crystal; symmetry; theory; result
Y2MgCoO6; P21/c; r²SCAN+U; "band gap pressure coefficient -10.6 meV/GPa; calculated hydrostatic deformation potential of the gap (dE_g/dlnV) 1.90 eV; calculated dE_g^dir/d ln V 1.90 eV; slope of ln(magnetic moment) vs. ln(volume) 1.49; bulk modulus B 180 GPa"
Sr4N2HBr; R-3m; r²SCAN shifted to the HSE06 gap; "refractive index at 589 nm (E ⊥ c) 2.27; n_c(589 nm) 2.33"
PN2H (phosphorus nitride imide); P2/c; DFT (r2SCAN); electron effective mass 1.30 m₀
VW2; I4/mmm; DFT (r2SCAN); "Fermi-level density of states g(E_F) in the presence of SOC 0.44 per eV per atom; atomization energy per atom with SOC 6.70 eV/atom"
VCo5; Cmmm; DFT (r2SCAN); "μ_0M_s 1.13 T; spin polarisation at the Fermi level -65 %"
Sc4RhCu2Zn; R-3m; DFT (r2SCAN); incompressibility 102 GPa
Ta5Nb4Pd; P4/mmm; DFT (r2SCAN); E_form -0.05 eV/atom
Ba2PtAu3Sn4; P-4m2; DFT (r2SCAN); atomic volume 25.9 Å³/atom
InGa8Al2; C2/m; DFT (r2SCAN); "mean Bader atomic volume of indium 23.4 Å^3; mean Bader atomic volume of gallium 20.7 Å^3; mean Bader atomic volume of aluminum 13.5 Å^3"
GdAu2O4; C2/c; DFT (r2SCAN); "formation energy relative to the convex hull 39 meV/atom; cohesive energy 4.63 eV/atom; mass density 11.09 g/cm^3; spin-orbit-corrected formation energy per atom -1.465 eV/atom"
Ca4PtAu3; Pmm2; DFT (r2SCAN); "ε_2 at 3 eV excluding the intraband (Drude) term 9.3; ε_2 at 5 eV excluding the intraband (Drude) term 4.7"
La2Rh4Sn3; Cmce; DFT (r2SCAN); Fermi-level density of states g(E_F) in the presence of SOC 0.55 per eV per atom
Li5MoO5; C2/m; r²SCAN+U; net magnetization 0.00 μB per atom
ScHfIrPt; F-43m; DFT (r2SCAN); "reflectance trough wavelength 480 nm; reflectance at the dip minimum 22 %"
KTlMnF6; P-31c; r²SCAN+U; electron effective mass 0.92 m₀
Ca2ScHfBi4; P2/m; r²SCAN+rVV10; "elastic modulus c44 40.1 GPa; elastic modulus c55 39.4 GPa; elastic modulus c66 27.4 GPa; elastic modulus c15 -18.4 GPa; elastic modulus c25 18.5 GPa; elastic modulus c35 -0.4 GPa"
Ta2Nb4Si5; Ibam; DFT (r2SCAN); "450 nm reflectance 50 %; 550 nm reflectance 48 %; 633 nm reflectance 50 %; 650 nm reflectance 51 %"
C11H12Cl4CuN2; C2/c; hybrid DFT (HSE06); calculated minimum direct band gap 3.16 eV
Sc2RhIn; P4/mmm; DFT (r2SCAN); interband ε_2 averaged over 800–2500 nm 26
Ti2PdIn; P2_1/m; DFT (r2SCAN); E_form -0.45 eV/atom
Sr12Bi4PN3; Im-3m; r²SCAN+rVV10; "mean Bader atomic volume of strontium 21.2 Å^3; mean Bader atomic volume of bismuth 62.7 Å^3; mean Bader atomic volume of phosphorus 35.0 Å^3; mean Bader atomic volume of nitrogen 21.8 Å^3"
LiAlSi2O6; C2/c; hybrid DFT (HSE06); calculated bandgap energy 7.54 eV
CuInGa3; P2_1/m; DFT (r2SCAN); "bare intraband plasma frequency ħω_p 7.14 eV; minimum unscreened plasma energy over polarizations 5.91 eV; lowest volume plasmon energy E_p 13.37 eV; localised surface plasmon Q factor (−ε_1/ε_2) for 633 nm light 1.3; solar energy absorption of an opaque layer 16 %; luminous transmittance of a 10 nm thick film 10 %"
PtNb8Se20; C2/m; r²SCAN+rVV10; atomic volume 22.6 Å³/atom